Crystal, Case, Functional, Remark, Core-level O 1s binding-energy shift (relative to its element's mean in the defect-free film) [eV]
glassy InGaZnO4, "O atom (of a hydroxyl; neighbours Ga at 1.89 Å (which has 4 O), Zn at 2.03 Å (4 O); H at 0.984 Å; 0.98 Å from the defect) at interstitial H (charge +1; as a hydroxyl; nearest metals Ga at 2.3 Å, Ga at 2.4 Å, Zn at 2.6 Å, Zn at 2.6 Å and Ga at 2.9 Å)", HSE06 ΔSCF on r²SCAN geometries, "a learned potential made the glass; without the cell's charged background, about 0.2 eV higher per unit of positive charge", 1.48